r2SCAN gives the (11-20) surface of copper iron antimonide (CuFeSb) (space group R3m, No. 160) (6.1 Å slab) (remark: doubtful: the cells may differ in a second way, such as a distortion that only some of them made, so their differences needn't come from the stated change) a surface energy γ of 0.85 J/m².